Simulation summary

Task: estimate the HSE03 result for WVSi4 (space group P4/nmm, #129).
Answer: calculated band gap 0.00 eV

Q: What does GGA-PBEsol give for Mo2ZrCN2 (space group P3m1, #156)?
A: The DOS near EF (about ±0.2 eV) is 0.492 states/eV per atom, the polycrystalline shear modulus in the Voigt-Reuss-Hill approximation is 115.1 GPa, the VRH Young's modulus is 307.1 GPa, the elastic stiffness coefficient c11 is 493.2 GPa, the elastic stiffness coefficient c12 is 195.8 GPa and the elastic stiffness coefficient c13 is 241.7 GPa.

Q: What does rev-vdW-DF2 give for CdCN2 (space group R-3m, #166) (+1% isotropic strain within the (0001) plane)?
A: The total energy per atom referenced to zero strain is 1.000 meV/atom and the average in-plane stress (σxx + σyy)/2 (tensile > 0) is 1.205 GPa.

Task: estimate the r²SCAN result for Sc3TaO7 (space group C222_1, #20) (remark: without LO-TO splitting).
Answer: highest-frequency Γ mode without LO–TO splitting 948 1/cm

Q: What does GGA-PBEsol give for Nb3Rh (space group Pm-3n)?
A: The resistivity ρ at 300 K is 50.2 μΩ·cm.

Q: What does AM05 give for MgScSn2 (space group P4/mmm) (remark: without LO-TO splitting)?
A: The highest-frequency Γ mode without LO–TO splitting is 235 1/cm.

Q: What does GGA-PBEsol give for AgAuZnSiSe4 (space group I-4, #82)?
A: The calculated band gap is 0.00 eV.

Task: estimate the r²SCAN result for NbWSbP (space group Imm2, #44).
Answer: total EPC strength λ 0.362 and conduction-electron mean free path at 300 K 7.008 nm

As measured, unstrained Mg3V2O8 (Cmce) has an optical gap of 3.85 eV (fundamental absorption boundary, optical absorption).
Task: estimate the DSH result for Mg3V2O8 (space group Cmce, #64) (+1.5% isotropic strain within the (100) plane).
Answer: calculated minimum direct band gap 6.789 eV

Task: estimate the r²SCAN+rVV10 result for Mg4IrCuIn2 (space group P-6m2, #187).
Answer: V/N 19.1 Å³ per atom

Q: What does GGA-PBEsol give for Hf6N2O (space group P-31m, #162) (under 2.5 GPa pressure)?
A: The DOS near EF (about ±0.2 eV) is 0.667 states/eV per atom.

Q: What does r²SCAN give for CdAl4As4Te (space group R3m, #160)?
A: The lowest zone-center optical phonon frequency (negative if imaginary) is 30.51 1/cm, the orientation-averaged phonon thermal conductivity at 300 K is 12.04 W/(m·K), the phonon thermal conductivity κph in the plane normal to c at 300 K is 16.25 W/(m·K) and the direction-averaged lattice contribution to the thermal conductivity at 300 K with every element isotopically pure is 12.11 W/(m·K).

Experimentally, unstrained PtSi (B31, Pnma) has a band gap of 0 eV (a metal, no gap).
Q: What does mBEEF give for orthorhombic PtSi (space group Pnma) (+1.5% biaxial strain in the (100) plane)?
A: The calculated band gap is 0.00 eV.

Task: estimate the SevenNet-l3i5 (machine-learned potential) result for KRb2TeF (space group P4/mmm, #123).
Answer: ΔHf -1.69 eV per atom

Task: estimate the LDA result for La4Se3S3 (space group Pmc21) (remark: doubtful: it includes the strain energy of another functional's geometry).
Answer: ΔHf -2.17 eV per atom

Q: What does LDA give for In4PAs3 (space group I-42m, #121)?
A: The V/N is 26.7 Å³ per atom.